First-principles data

According to LDA (VWN), WIrTiAl (space group F$\bar{4}$3m) has a density of states N(E) averaged over approximately E$_{F}$ ± 0.2 eV of 1.320 states/eV per atom, a Fermi-surface average of v$_{F}$ of 2.911 10⁵ m/s and a highest spin moment of any atom of 0.000 μ_B.
At the DFT (PBEsol) level, NbV2In3 (space group C2/m) shows a density of states N(E) averaged over approximately E$_{F}$ ± 0.2 eV of 0.844 states/eV per atom, a Hill-averaged shear modulus G$_{H}$ of 52.56 GPa, a Young's modulus (Voigt–Reuss–Hill average) of 139.7 GPa, a ν$_{VRH}$ of 0.329, a longitudinal wave velocity of the polycrystalline aggregate of 4.919 km/s and a polycrystalline shear wave velocity of 2.484 km/s.
At the MS1 level, Pt$_{3}$SSe$_{2}$Te$_{3}$ (space group P3m1) (+3% uniaxial strain parallel to [1$\bar{1}$00]) (remark: doubtful) shows a density of states N(E) averaged over approximately E$_{F}$ ± 0.2 eV of 0.307 states/eV per atom.
According to OFR2, Ta$_{2}$CN (space group P$\bar{3}$m1) has a density of states N(E) averaged over approximately E$_{F}$ ± 0.2 eV of 0.458 states/eV per atom.
According to BLYP, Mo$_{8}$Pd (space group I4/mmm) (cell parameters taken from Nb$_{8}$Pd) has a density of states N(E) averaged over approximately E$_{F}$ ± 0.2 eV of 1.084 states/eV per atom.
According to r2SCAN meta-GGA, HfMoS$_{3}$Te (space group P3m1) has a density of states N(E) averaged over approximately E$_{F}$ ± 0.2 eV of 0.186 states/eV per atom.
At the rSCAN level, NbMn$_{4}$Al (space group F$\bar{4}$3m) shows a density of states N(E) averaged over approximately E$_{F}$ ± 0.2 eV of 0.788 states/eV per atom, a spin polarisation near the Fermi level of -18.93 % and a highest spin moment of any atom of 3.496 μ_B.
At the r2SCAN meta-GGA level, Cu$_{2}$Pt$_{3}$ (space group P$\bar{3}$m1) shows a density of states N(E) averaged over approximately E$_{F}$ ± 0.2 eV of 1.294 states/eV per atom, a Drude plasma energy ħω_p averaged over directions of 5.581 eV, a basal-plane Drude plasma energy ħω_p of 5.378 eV, a Drude plasma frequency for light polarized along c of 5.966 eV, a (ρλ)_avg over directions of 7.433 10⁻¹⁶ Ω m² and an ab-plane ρ × λ of 7.946 10⁻¹⁶ Ω m².